Relaxed structures from a DFT study of the reaction Hf-O + H2S → Hf-SH + H-O of one molecule with one Hf-O bond in amorphous HfSiO4

They can include metastable forms, forms that only their symmetry keeps from distorting, and reference structures, such as a clean host or a free molecule. Many lattices were held, and may come from another functional. Learned potentials proposed many of the starting structures, and made any amorphous part.

A cell of the film with the gas or its products, at a minimum along the reaction's path (2 H, 18 Hf, 72 O, 1 S and 18 Si atoms), relaxed in r2SCAN+rVV10:
111
Lattice="11.5174 -0.1137 0.3405 -0.1137 11.4599 0.1998 0.3405 0.1998 11.2879" pbc="T T T"
O 0.646 8.46 0.993
O 4.536 0.051 1.062
O 8.213 11.247 1.209
Hf 1.213 1.496 1.313
O 8.514 2.215 1.347
O 0.94 3.466 1.336
O 9.549 8.986 1.324
O 11.11 0.342 1.471
Si 8.443 3.888 1.518
Si 10.668 7.802 1.451
O 9.963 4.239 1.919
O 7.458 6.955 1.941
O 3.303 9.327 2.099
O 2.486 6.309 2.17
Hf 7.637 9.172 2.157
Hf 1.845 8.172 2.499
Si 4.409 10.417 2.466
O 5.832 9.726 2.619
Hf 9.575 0.565 2.667
Si 11.27 3.687 2.709
O 7.458 4.144 2.789
O 2.122 1.004 2.932
O 10.552 7.043 2.883
O 4.97 6.287 3.234
O 10.979 2.219 3.42
Si 3.406 5.944 3.435
Hf 6.884 6.215 3.72
O 8.155 10.699 3.688
O 0.949 9.339 3.82
O 11.464 4.794 3.871
O 4.097 11.144 3.897
O 7.764 8.155 4.015
Si 2.989 0.631 4.226
O 8.685 1.681 4.191
O 3.002 4.602 4.205
Si 10.41 6.025 4.154
O 8.867 5.534 4.373
O 2.881 7.258 4.405
O 10.821 11.292 4.644
Hf 7.863 3.559 4.81
O 6.252 4.71 4.922
Si 0.46 10.367 4.913
Hf 7.304 0.232 5.03
O 3.634 1.891 4.966
O 6.535 2.095 5.365
O 10.963 6.761 5.453
O 1.782 11.291 5.451
Hf 10.573 1.579 5.562
Si 7.593 8.356 5.617
O 0.88 2.334 5.833
O 9.748 3.462 5.855
Hf 2.528 3.613 5.85
O 6.739 7.014 5.905
Si 3.187 7.686 5.939
O 3.94 9.124 5.878
O 6.553 9.62 5.895
O 8.705 0.208 6.319
O 8.884 8.721 6.437
O 5.245 11.494 6.404
O 4.468 3.939 6.623
O 11.418 9.447 6.562
Si 5.105 9.912 6.653
Hf 4.978 1.992 6.754
Hf 5.83 5.402 6.847
O 4.077 6.628 6.808
O 1.802 7.726 6.771
O 7.737 4.378 6.879
O 1.801 4.952 7.02
O 11.023 0.393 7.14
Si 9.292 4.179 7.286
Hf 11.29 7.41 7.259
O 3.043 1.939 7.408
Hf 1.37 0.93 7.511
Hf 9.655 10.235 7.619
O 9.959 5.554 7.831
O 6.246 2.354 8.231
O 4.984 9.628 8.229
O 9.63 2.957 8.297
Hf 2.424 6.268 8.405
O 2.461 10.551 8.403
O 10.243 8.426 8.633
O 0.536 2.129 8.803
O 5.943 5.485 8.819
O 0.469 6.602 8.76
H 1.624 10.276 8.942
Si 3.616 9.516 9.136
O 3.096 8.028 9.174
O 8.511 10.318 9.207
Si 10.622 2.623 9.559
O 3.437 5.13 9.639
O 4.845 1.008 9.82
Si 5.952 2.184 9.798
Hf 10.259 5.864 9.946
O 8.528 7.037 9.888
Si 4.985 5.046 10.072
S 11.493 10.338 10.118
O 9.83 1.491 10.403
O 10.771 4.012 10.358
Hf 9.249 8.973 10.396
O 5.38 3.519 10.5
O 3.838 10.136 10.603
O 7.215 1.67 10.661
Si 4.043 0.199 10.955
H 11.536 11.251 11.11
O 2.61 0.901 11.159
O 5.406 6.048 11.277
Si 8.574 1.318 11.385
Hf 7.229 6.743 11.379
O 8.361 4.957 11.51
O 10.617 7.108 11.455
O 7.489 8.834 11.46

A cell of the film after the reaction (2 H, 18 Hf, 72 O, 1 S and 18 Si atoms), relaxed in r2SCAN+rVV10:
111
Lattice="11.5174 -0.1137 0.3405 -0.1137 11.4599 0.1998 0.3405 0.1998 11.2879" pbc="T T T"
O 4.516 0.006 1.005
O 0.643 8.461 0.989
O 8.203 11.254 1.23
Hf 1.176 1.498 1.315
O 0.863 3.46 1.307
O 8.473 2.214 1.407
O 9.544 9.01 1.361
Si 10.659 7.824 1.47
O 11.109 0.286 1.569
Si 8.382 3.888 1.572
O 9.906 4.258 1.945
O 7.441 6.967 1.994
O 3.275 9.324 2.106
O 2.49 6.297 2.178
Hf 7.631 9.168 2.217
Si 4.396 10.411 2.443
Hf 1.83 8.153 2.505
O 5.811 9.707 2.61
Hf 9.554 0.563 2.694
Si 11.222 3.688 2.707
O 2.146 1.077 2.926
O 7.43 4.133 2.868
O 10.538 7.028 2.876
O 4.975 6.279 3.257
O 10.944 2.228 3.436
Si 3.412 5.929 3.442
O 8.13 10.695 3.724
Hf 6.887 6.21 3.777
O 0.879 9.291 3.816
O 11.455 4.788 3.867
O 4.106 11.168 3.863
O 7.779 8.149 4.08
Si 2.992 0.636 4.214
O 3.009 4.584 4.209
Si 10.407 6.019 4.159
O 8.677 1.666 4.255
O 8.869 5.533 4.415
O 2.881 7.245 4.41
O 10.806 11.286 4.675
Hf 7.834 3.534 4.867
Si 0.454 10.36 4.899
O 3.636 1.862 5.019
O 6.226 4.702 4.964
Hf 7.32 0.216 5.1
O 6.524 2.074 5.435
O 11.002 6.768 5.434
O 1.794 11.248 5.385
Hf 10.592 1.589 5.575
Si 7.648 8.324 5.692
O 0.884 2.335 5.852
O 9.734 3.446 5.906
Hf 2.529 3.594 5.855
Si 3.209 7.677 5.933
O 4.014 9.09 5.881
O 6.763 6.995 5.968
O 6.621 9.595 5.994
O 8.726 0.157 6.379
O 8.965 8.665 6.498
O 5.265 11.455 6.464
O 11.46 9.471 6.6
O 4.447 3.907 6.669
Si 5.153 9.871 6.713
Hf 4.943 1.949 6.821
O 4.066 6.609 6.82
O 1.825 7.798 6.768
O 7.723 4.394 6.904
Hf 5.819 5.375 6.886
O 1.79 4.973 6.98
O 11.021 0.433 7.18
Hf 11.279 7.432 7.238
Si 9.274 4.197 7.312
H 2.091 9.842 7.443
O 3.018 1.895 7.481
Hf 1.297 0.966 7.679
Hf 9.715 10.236 7.697
O 9.951 5.589 7.799
O 2.526 10.446 8.082
O 6.255 2.405 8.246
O 5.006 9.54 8.281
O 9.554 3.015 8.377
Hf 2.436 6.243 8.384
O 0.493 6.62 8.717
O 10.237 8.351 8.709
O 0.497 2.298 8.837
O 5.92 5.48 8.856
Si 3.561 9.499 9.086
O 3.04 8.019 9.188
O 8.552 10.348 9.268
Si 10.571 2.729 9.626
H 0.768 9.608 9.631
O 3.412 5.119 9.653
O 4.88 1.006 9.787
Si 5.966 2.209 9.809
Hf 10.255 5.982 9.884
O 8.476 7.055 9.936
Si 4.958 5.045 10.107
S 11.519 10.593 10.062
O 10.682 4.138 10.397
O 9.852 1.554 10.479
O 5.356 3.516 10.534
Hf 9.236 8.989 10.465
O 3.63 10.242 10.497
O 7.227 1.69 10.671
Si 4.005 0.259 10.912
O 2.631 1.052 11.134
O 5.359 6.063 11.304
Si 8.57 1.333 11.424
Hf 7.19 6.741 11.434
O 10.606 7.19 11.431
O 7.488 8.845 11.509
O 8.222 4.941 11.593

A cell of the film with the gas or its products, at a minimum along the reaction's path (2 H, 18 Hf, 72 O, 1 S and 18 Si atoms), relaxed in r2SCAN+rVV10:
111
Lattice="11.5174 -0.1137 0.3405 -0.1137 11.4599 0.1998 0.3405 0.1998 11.2879" pbc="T T T"
O 4.574 0.017 1.029
O 0.653 8.458 1.009
O 8.204 11.284 1.213
Hf 1.194 1.444 1.279
O 8.487 2.263 1.34
O 0.893 3.412 1.294
O 9.552 9.021 1.406
Si 8.426 3.934 1.507
Si 10.667 7.828 1.474
O 11.11 0.261 1.579
O 9.953 4.28 1.89
O 7.431 7.009 1.956
O 3.287 9.347 2.103
O 2.49 6.297 2.165
Hf 7.629 9.198 2.24
Hf 1.864 8.163 2.516
Si 4.405 10.427 2.467
Hf 9.548 0.578 2.682
Si 11.242 3.663 2.671
O 5.807 9.699 2.667
O 7.445 4.182 2.781
O 10.522 6.999 2.848
O 2.117 1.034 2.915
O 4.978 6.282 3.212
O 10.885 2.227 3.401
Si 3.418 5.925 3.425
Hf 6.88 6.218 3.736
O 8.12 10.706 3.712
O 11.465 4.764 3.834
O 0.908 9.316 3.809
O 4.094 11.182 3.881
Si 10.397 5.974 4.108
O 7.817 8.152 4.081
Si 2.967 0.648 4.219
O 8.62 1.676 4.212
O 3.022 4.6 4.217
O 8.859 5.516 4.377
O 2.905 7.258 4.383
O 10.781 11.286 4.673
Hf 7.826 3.541 4.823
O 6.228 4.71 4.92
Si 0.443 10.367 4.896
Hf 7.254 0.246 5.05
O 3.619 1.888 4.988
O 6.484 2.099 5.404
O 10.986 6.725 5.387
O 1.762 11.28 5.411
Hf 10.629 1.622 5.555
O 0.849 2.445 5.638
Si 7.603 8.32 5.687
O 3.982 9.112 5.847
O 9.716 3.464 5.861
Hf 2.484 3.623 5.868
O 6.707 6.995 5.907
Si 3.208 7.692 5.916
O 6.591 9.607 5.961
O 8.66 0.19 6.349
O 5.245 11.472 6.435
O 11.369 9.418 6.529
O 8.881 8.596 6.592
O 4.447 3.929 6.652
O 1.787 7.739 6.694
Si 5.113 9.886 6.696
Hf 4.896 1.962 6.792
O 4.06 6.633 6.821
O 7.721 4.386 6.883
Hf 5.81 5.373 6.859
O 1.756 5.018 6.991
O 11.091 0.392 7.162
Hf 11.322 7.35 7.162
Si 9.276 4.193 7.287
O 2.944 1.996 7.402
Hf 9.645 10.295 7.541
Hf 1.428 0.765 7.706
O 9.928 5.598 7.814
O 6.22 2.388 8.218
O 4.981 9.534 8.25
O 9.635 2.997 8.314
O 2.606 10.71 8.269
Hf 2.434 6.304 8.392
O 0.457 6.612 8.729
O 10.449 8.49 8.72
O 0.552 2.175 8.81
O 5.983 5.509 8.829
O 2.94 8.118 9.111
H 11.246 8.976 9.125
Si 3.509 9.606 9.056
O 8.714 10.408 9.251
Si 10.651 2.663 9.566
O 3.466 5.191 9.63
O 4.867 1.013 9.806
Si 5.955 2.208 9.787
Hf 10.256 5.915 9.93
O 8.556 7.176 9.884
Si 5.011 5.076 10.073
O 10.764 4.076 10.348
S 11.582 10.576 10.283
O 9.854 1.545 10.43
H 1.034 9.886 10.42
O 5.382 3.542 10.5
Hf 9.272 9.063 10.536
O 7.234 1.7 10.631
O 3.79 10.136 10.567
Si 4.061 0.184 10.928
O 2.646 0.915 11.146
O 5.435 6.084 11.276
Si 8.581 1.357 11.383
Hf 7.239 6.813 11.375
O 10.61 7.245 11.402
O 8.368 5.04 11.505
O 7.51 8.922 11.498

A cell of the film with the gas or its products, at a minimum along the reaction's path (2 H, 18 Hf, 72 O, 1 S and 18 Si atoms), relaxed in r2SCAN+rVV10:
111
Lattice="11.5174 -0.1137 0.3405 -0.1137 11.4599 0.1998 0.3405 0.1998 11.2879" pbc="T T T"
O 4.478 0.047 1.002
O 0.619 8.388 1
O 8.217 11.235 1.216
Hf 1.183 1.551 1.322
O 8.527 2.211 1.313
O 0.929 3.516 1.366
O 9.551 8.938 1.399
O 11.113 0.307 1.503
Si 8.447 3.881 1.496
Si 10.642 7.73 1.505
O 9.956 4.25 1.927
O 7.437 6.954 1.912
O 3.307 9.294 2.045
Hf 7.62 9.174 2.143
O 2.469 6.269 2.156
Si 4.38 10.42 2.405
Hf 1.862 8.143 2.483
O 5.815 9.751 2.551
Hf 9.555 0.555 2.686
Si 11.248 3.69 2.736
O 7.444 4.137 2.749
O 2.119 1.037 2.909
O 10.547 6.999 2.938
O 4.947 6.26 3.21
O 10.951 2.204 3.401
Si 3.387 5.908 3.423
Hf 6.855 6.2 3.69
O 0.942 9.356 3.745
O 8.12 10.694 3.694
O 4.071 11.139 3.844
O 11.434 4.762 3.927
O 7.72 8.155 4.002
Si 2.977 0.63 4.195
O 8.656 1.671 4.185
O 2.989 4.575 4.202
Si 10.378 5.987 4.203
O 8.827 5.515 4.373
O 2.865 7.234 4.385
O 10.783 11.289 4.629
Hf 7.853 3.551 4.797
O 6.247 4.698 4.903
Si 0.43 10.348 4.861
Hf 7.261 0.232 5.027
O 3.609 1.869 4.976
O 6.509 2.097 5.356
O 1.749 11.283 5.399
O 10.9 6.714 5.511
Hf 10.564 1.552 5.601
Si 7.515 8.346 5.602
O 0.858 2.331 5.775
O 9.736 3.445 5.84
O 3.912 9.121 5.823
Hf 2.49 3.628 5.874
O 6.657 7.005 5.851
Si 3.171 7.68 5.919
O 6.501 9.623 5.902
O 8.677 0.209 6.313
O 5.209 11.502 6.389
O 8.785 8.645 6.483
O 11.347 9.387 6.453
O 4.468 3.958 6.593
O 1.77 7.716 6.725
Si 5.035 9.921 6.657
Hf 4.956 2.003 6.751
Hf 5.823 5.395 6.834
O 4.056 6.641 6.819
O 7.736 4.355 6.874
O 1.776 4.987 7.026
O 11.058 0.299 7.157
Si 9.29 4.133 7.291
Hf 11.293 7.384 7.289
Hf 1.489 0.853 7.412
O 3.02 2.076 7.401
Hf 9.621 10.193 7.532
O 9.946 5.494 7.885
O 6.252 2.364 8.211
O 4.865 9.628 8.219
O 2.442 10.722 8.204
O 9.675 2.873 8.25
Hf 2.421 6.318 8.415
O 10.363 8.548 8.639
O 0.54 1.939 8.788
O 5.993 5.514 8.805
O 0.443 6.579 8.792
Si 3.386 9.658 9.023
O 2.905 8.142 9.109
O 8.748 10.416 9.279
Si 10.665 2.517 9.519
O 3.482 5.197 9.626
O 4.822 1.05 9.789
Si 5.959 2.196 9.78
O 8.614 7.051 9.848
H 11.219 11.202 9.899
Hf 10.272 5.766 9.991
Si 5.028 5.077 10.054
O 10.825 3.905 10.325
S 0.226 10.291 10.261
O 9.838 1.421 10.388
Hf 9.352 8.959 10.416
O 5.415 3.546 10.479
O 3.643 10.227 10.52
O 7.217 1.654 10.643
Si 3.97 0.256 10.9
O 2.589 1.043 11.15
O 5.46 6.07 11.262
Hf 7.28 6.764 11.328
Si 8.577 1.293 11.368
O 7.553 8.841 11.415
O 8.425 4.959 11.465
O 10.593 7.061 11.492
H 11.555 10.908 11.763

A cell of the film with the gas or its products, at a minimum along the reaction's path (2 H, 18 Hf, 72 O, 1 S and 18 Si atoms), relaxed in r2SCAN+rVV10:
111
Lattice="11.5174 -0.1137 0.3405 -0.1137 11.4599 0.1998 0.3405 0.1998 11.2879" pbc="T T T"
O 4.485 0.043 1.02
O 0.641 8.407 0.99
O 8.222 11.261 1.222
Hf 1.199 1.567 1.329
O 8.524 2.236 1.316
O 0.936 3.531 1.362
O 9.566 8.987 1.369
O 11.115 0.343 1.469
Si 8.445 3.905 1.501
Si 10.651 7.771 1.484
O 9.958 4.272 1.922
O 7.439 6.975 1.927
O 3.323 9.287 2.073
O 2.464 6.274 2.176
Hf 7.633 9.186 2.16
Si 4.39 10.422 2.429
Hf 1.864 8.149 2.499
O 5.832 9.766 2.577
Hf 9.564 0.569 2.69
Si 11.25 3.708 2.728
O 7.447 4.154 2.761
O 2.121 1.041 2.92
O 10.537 7.022 2.91
O 4.946 6.267 3.221
O 10.957 2.219 3.392
Si 3.387 5.913 3.442
Hf 6.856 6.212 3.705
O 8.143 10.7 3.699
O 0.932 9.358 3.756
O 11.434 4.786 3.914
O 4.073 11.145 3.862
O 7.732 8.162 4.018
Si 2.976 0.637 4.212
O 8.656 1.681 4.181
O 2.988 4.585 4.228
Si 10.378 6.014 4.186
O 8.832 5.531 4.376
O 2.869 7.246 4.396
O 10.797 11.304 4.63
Hf 7.846 3.556 4.804
O 6.24 4.706 4.911
Si 0.44 10.363 4.872
Hf 7.269 0.236 5.033
O 3.62 1.88 4.978
O 6.513 2.098 5.37
O 1.755 11.285 5.409
O 10.912 6.75 5.486
Hf 10.579 1.568 5.605
Si 7.534 8.348 5.62
O 0.854 2.341 5.784
O 9.73 3.452 5.848
O 3.923 9.122 5.844
Hf 2.485 3.615 5.893
O 6.671 7.009 5.871
Si 3.172 7.687 5.932
O 6.518 9.624 5.914
O 8.686 0.209 6.314
O 5.222 11.498 6.406
O 8.81 8.655 6.491
O 11.358 9.412 6.476
O 4.463 3.951 6.619
O 1.768 7.721 6.734
Si 5.054 9.917 6.672
Hf 4.945 1.994 6.762
Hf 5.815 5.396 6.845
O 4.053 6.643 6.829
O 7.728 4.368 6.877
O 1.775 4.983 7.039
O 11.053 0.329 7.172
Si 9.281 4.153 7.292
Hf 11.284 7.403 7.279
O 3.006 2.036 7.402
Hf 1.45 0.836 7.526
Hf 9.631 10.213 7.553
O 9.935 5.526 7.868
O 6.244 2.364 8.22
O 4.901 9.608 8.236
O 2.481 10.712 8.226
O 9.652 2.911 8.273
Hf 2.411 6.315 8.418
O 10.347 8.534 8.657
O 0.552 2.064 8.804
O 5.976 5.51 8.816
O 0.436 6.589 8.782
Si 3.424 9.647 9.033
O 2.906 8.143 9.127
O 8.689 10.414 9.265
Si 10.65 2.569 9.537
O 3.464 5.2 9.64
O 4.833 1.035 9.804
Si 5.955 2.198 9.788
O 8.568 7.074 9.854
Hf 10.246 5.813 9.973
Si 5.011 5.075 10.066
O 9.844 1.443 10.392
O 10.772 3.959 10.35
Hf 9.314 8.983 10.416
S 11.571 10.503 10.397
O 5.394 3.542 10.487
H 0.94 9.708 10.517
O 3.649 10.213 10.541
O 7.219 1.672 10.649
Si 3.981 0.246 10.916
O 2.593 1.027 11.159
O 5.442 6.069 11.274
Hf 7.256 6.78 11.348
Si 8.581 1.319 11.374
O 7.536 8.862 11.438
O 8.406 4.992 11.482
O 10.593 7.127 11.456
H 11.451 11.201 11.613

A cell of the film after the reaction (2 H, 18 Hf, 72 O, 1 S and 18 Si atoms), relaxed in r2SCAN+rVV10:
111
Lattice="11.5174 -0.1137 0.3405 -0.1137 11.4599 0.1998 0.3405 0.1998 11.2879" pbc="T T T"
O 4.502 0.075 1.024
O 0.691 8.407 1.007
O 8.23 11.234 1.24
Hf 1.211 1.502 1.302
O 0.96 3.477 1.322
O 9.599 8.981 1.336
O 8.526 2.206 1.373
O 11.107 0.337 1.482
Si 8.461 3.876 1.541
Si 10.708 7.787 1.478
O 9.985 4.251 1.905
O 7.475 6.96 1.94
O 3.345 9.326 2.085
O 2.538 6.293 2.183
Hf 7.668 9.189 2.169
Si 4.427 10.448 2.429
Hf 1.91 8.162 2.509
O 5.862 9.766 2.532
Hf 9.601 0.55 2.711
Si 11.295 3.698 2.695
O 7.484 4.134 2.813
O 2.159 1.03 2.911
O 10.54 7.025 2.893
O 5.015 6.297 3.249
O 10.988 2.228 3.393
Si 3.455 5.938 3.455
Hf 6.922 6.212 3.738
O 8.162 10.69 3.722
O 0.974 9.338 3.8
O 11.489 4.794 3.865
O 4.131 11.162 3.87
O 7.764 8.164 4.02
Si 3.026 0.657 4.208
O 3.068 4.609 4.241
Si 10.427 6.009 4.168
O 8.72 1.66 4.252
O 8.889 5.519 4.388
O 2.922 7.265 4.406
O 10.838 11.291 4.627
Hf 7.878 3.541 4.848
O 6.283 4.717 4.949
Si 0.492 10.376 4.887
O 3.681 1.894 4.978
Hf 7.332 0.222 5.096
O 6.555 2.089 5.409
O 1.804 11.31 5.417
Hf 10.695 1.641 5.53
O 10.974 6.745 5.469
Si 7.616 8.373 5.628
O 0.927 2.429 5.686
O 9.775 3.464 5.874
Hf 2.557 3.634 5.896
O 6.804 7.008 5.93
Si 3.213 7.693 5.946
O 3.95 9.135 5.886
O 6.55 9.607 5.918
O 8.666 0.135 6.449
O 8.918 8.768 6.42
O 5.271 11.49 6.436
O 11.442 9.44 6.532
O 4.523 3.942 6.673
O 1.81 7.715 6.747
Si 5.104 9.908 6.695
Hf 4.974 1.979 6.792
O 4.109 6.642 6.822
O 7.768 4.366 6.913
Hf 5.867 5.41 6.875
O 1.818 4.992 7.043
O 11.122 0.394 7.076
Si 9.322 4.15 7.314
Hf 11.32 7.378 7.272
O 3.017 2.01 7.396
Hf 1.494 0.768 7.561
Hf 9.777 10.245 7.593
O 10.001 5.519 7.871
O 6.297 2.328 8.243
O 2.616 10.711 8.235
O 9.669 2.926 8.315
O 5.013 9.595 8.268
Hf 2.462 6.31 8.425
O 10.23 8.42 8.598
O 0.559 2.015 8.807
O 0.485 6.601 8.792
O 6.005 5.51 8.854
O 3.021 8.113 9.113
Si 3.512 9.625 9.06
O 8.423 10.25 9.219
H 7.465 10.387 9.242
Si 10.677 2.552 9.558
O 3.487 5.17 9.65
O 4.848 1.019 9.794
Si 5.976 2.176 9.806
O 8.603 6.981 9.9
Hf 10.319 5.782 9.967
S 11.45 10.344 10.023
Si 5.029 5.053 10.088
O 9.82 1.469 10.414
O 10.846 3.942 10.369
O 5.419 3.519 10.501
Hf 9.381 8.848 10.463
O 3.76 10.171 10.567
O 7.215 1.614 10.686
Si 4.005 0.223 10.915
H 11.247 11.319 10.929
O 2.597 0.97 11.118
O 5.448 6.031 11.315
Si 8.585 1.308 11.422
Hf 7.27 6.718 11.384
O 10.622 7.147 11.439
O 7.585 8.825 11.425
O 8.387 4.93 11.519

A cell of the film with the gas or its products, at a minimum along the reaction's path (2 H, 18 Hf, 72 O, 1 S and 18 Si atoms), relaxed in r2SCAN+rVV10:
111
Lattice="11.2157 -0.1662 -0.1465 -0.1664 11.2739 -0.4924 -0.1392 -0.4889 11.7162" pbc="T T T"
H 10.552 10.418 -0.539
O 2.641 9.371 -0.397
O -0.008 6.429 -0.184
O 3.79 2.923 -0.061
Si 9.197 3.028 -0.06
O 8.417 6.701 -0.069
O 6.914 9.022 0.009
Si 8.041 10.257 -0.022
O 1.254 3.363 0.339
O 7.68 3.524 0.343
O 5.735 5.054 0.26
Hf 6.003 7.184 0.377
Si 2.413 2.286 0.551
O 9.498 10.201 0.682
Hf 0.156 4.841 0.961
O 7.508 0.288 1.058
O 0.865 8.464 1.065
O 4.515 8.02 1.196
O 9.95 2.873 1.398
Si 8.628 6.709 1.53
Hf 2.853 9.079 1.558
Hf 5.744 0.585 1.848
O 3.716 10.953 1.817
O 5.734 2.476 1.98
O 1.547 5.718 2.045
O 7.107 6.351 2.04
Hf 10.699 9.311 1.956
O 9.701 5.581 2.104
O 2.544 1.952 2.155
O 9.197 8.04 2.17
Hf 6.253 4.322 2.277
O 1.28 10.694 2.306
Si 2.645 0.569 2.967
O 2.6 7.989 3.188
Si 1.802 6.624 3.343
O 4.734 4.737 3.372
Hf 9.846 2.509 3.463
O 6.107 0.126 3.746
O 7.647 3.977 3.712
Si 10.26 5.725 3.71
O 10.827 4.246 3.841
O 0.25 7.059 3.809
O 8.453 1.222 3.92
O 10.366 9.735 3.904
O -0.004 1.438 3.964
O 2.492 5.719 4.486
O 2.723 0.711 4.553
Si 4.027 5.283 4.711
Si 7.144 0.797 4.766
O 9.347 6.469 4.781
Hf 0.906 0.05 5.108
O 4.929 6.556 5.146
Si 7.438 3.597 5.304
Hf 10.402 8.192 5.297
O 1.178 9.408 5.296
O 6.609 2.21 5.424
O 5.886 8.943 5.586
O 9.031 3.358 5.734
O 3.963 4.184 5.897
O 7.512 -0.185 6.004
O 8.611 8.808 6.12
Si 5.014 7.741 6.212
Si 7.218 9.653 6.202
O 6.829 4.692 6.302
O 0.637 6.935 6.539
O 0.914 0.964 6.798
O 3.551 8.052 6.806
O 0.028 4.322 7.048
Hf 1.693 8.799 7.097
Si 9.697 3.74 7.198
O 10.849 8.821 7.214
Si 3.54 4.278 7.449
Si 0.758 5.691 7.575
O 5.774 7.258 7.594
O 2.421 5.503 7.707
O 7.087 9.645 7.832
O 2.907 2.94 7.977
O 8.961 4.992 7.959
O 9.433 2.458 8.124
Hf 6.822 5.525 8.099
O 2.001 10.522 8.106
O 4.732 4.973 8.328
Hf 1.908 1.303 8.419
Hf 9.285 9.163 8.392
O 9.564 -0.159 8.463
O 7.962 7.144 8.888
O 1.998 8.077 8.977
Si 9.92 1.261 9.096
O 0.213 5.911 9.073
Hf 3.718 6.859 9.059
O 3.776 0.845 9.436
Hf 6.454 8.517 9.416
O 4.491 8.929 9.352
O 0.302 1.685 9.475
O 7.233 4.485 9.789
Hf 9.498 5.824 9.93
O 10.227 7.721 9.855
Hf 2.988 10.212 9.911
O 5.571 6.718 10.103
O 8.068 9.718 10.081
S -0.093 10.159 10.167
O 5.796 2.367 10.266
O 9.16 1.348 10.58
O 2.718 6.245 10.573
H 0.293 0.209 10.726
Si 4.548 1.451 10.715
Hf 1.026 7.388 10.705
Si 6.483 3.657 10.936
O 9.75 3.838 10.982
O 4.846 0.032 11.518
O 2.143 0.387 11.503

A cell of the film with the gas or its products, at a minimum along the reaction's path (2 H, 18 Hf, 72 O, 1 S and 18 Si atoms), relaxed in r2SCAN+rVV10:
111
Lattice="11.2157 -0.1662 -0.1465 -0.1664 11.2739 -0.4924 -0.1392 -0.4889 11.7162" pbc="T T T"
O 2.528 9.49 -0.416
O 6.703 9.029 -0.249
Si 7.943 10.115 -0.176
O -0.015 6.491 -0.134
Si 9.192 3.122 -0.015
O 8.505 6.854 0.015
Si 2.328 2.19 0.252
O 1.253 3.38 0.321
O 5.702 5.009 0.265
Hf 6.06 7.121 0.272
O 7.655 3.513 0.358
O 9.274 9.534 0.425
S 11.141 0.438 0.823
Hf 0.193 4.871 0.984
O 7.632 0.18 1.058
H 9.84 0.633 1.114
O 4.552 7.916 1.092
O 0.946 8.423 1.068
O 9.923 3.009 1.457
Hf 2.939 9.019 1.529
Si 8.714 6.807 1.637
Hf 10.773 9.44 1.709
Hf 5.832 0.597 1.778
O 2.652 1.71 1.792
O 3.895 10.848 1.8
O 5.78 2.498 1.921
O 7.156 6.392 2.017
O 9.769 5.608 2.131
O 1.584 5.728 2.053
Hf 6.308 4.335 2.288
O 1.501 10.58 2.346
O 9.381 8.036 2.445
Si 2.808 0.511 2.848
O 2.687 7.962 3.181
O 4.806 4.711 3.413
Si 1.842 6.628 3.363
Hf 9.872 2.562 3.542
O 10.468 10.021 3.606
O 6.171 0.229 3.701
O 7.732 4.018 3.712
Si 10.323 5.727 3.751
O 0.093 1.533 3.872
O 10.885 4.257 3.924
O 0.314 7.043 3.875
O 8.519 1.245 4.069
O 2.832 0.876 4.398
O 2.526 5.687 4.479
Si 4.061 5.275 4.725
O 9.324 6.454 4.742
Si 7.114 0.902 4.806
Hf 10.05 8.399 4.805
Hf 1.043 0.133 5.007
O 4.924 6.598 5.109
O 8.208 8.962 5.07
Si 7.475 3.682 5.31
O 1.092 9.466 5.251
O 6.568 2.346 5.377
O 5.584 9.11 5.713
O 9.039 3.361 5.795
O 3.988 4.191 5.92
Si 7.098 9.681 5.965
O 7.263 -0.016 6.141
Si 4.884 7.753 6.211
O 6.887 4.784 6.309
O 0.684 6.751 6.694
O 0.996 0.984 6.751
O 3.394 7.888 6.832
O 10.406 8.683 6.82
Hf 1.419 8.62 6.975
O 0.029 4.143 7.228
Si 9.682 3.577 7.306
Si 3.589 4.149 7.479
O 5.757 7.236 7.531
O 7.462 9.368 7.546
Si 0.768 5.518 7.703
O 2.42 5.297 7.858
O 3.07 2.749 7.964
O 1.783 10.392 8.018
O 9.389 2.182 8.081
O 8.965 4.814 8.114
Hf 6.829 5.497 8.152
O 4.774 4.903 8.325
Hf 1.911 1.206 8.453
Hf 9.403 9.079 8.492
O 8.05 7.092 8.929
O 10.138 -0.318 8.986
Hf 3.718 6.815 8.96
O 1.988 8.105 8.964
Si 10.102 1.278 9.241
O 0.199 5.869 9.177
Hf 6.443 8.482 9.238
O 4.497 8.882 9.22
O 3.903 0.588 9.264
O 0.398 1.988 9.449
Hf 2.912 10.079 9.697
O 10.422 7.923 9.795
O 7.203 4.475 9.865
O 7.937 9.783 9.918
Hf 9.527 5.831 9.994
O 5.614 6.661 9.967
O 5.822 2.283 10.228
Si 4.564 1.316 10.559
O 9.223 1.438 10.642
O 2.79 6.288 10.566
Hf 1.096 7.369 10.717
Si 6.432 3.586 10.944
O 1.943 0.39 11.012
O 9.72 3.929 11.009
H 10.722 -0.584 11.339
O 3.54 2.341 11.307
O 4.836 0.009 11.515
